Calculated properties

uncharged 180° domain wall in an NbOI2-type monolayer of NbOClI (Cl and I on alternate bridges, with the metals paired across Cl), started within a pair of chains, two walls per 4 cells
functional: DFT (PBEsol)
remark: not checked against measurements; the wall may be at a saddle, and functionals differ widely
wall energy (negative if stripes are preferred): 0.46 meV/Å
wall width (from the steepest gradient between rows): 3.3 Å
peak polar displacement between the walls as a share of the uniform layer's: 0.99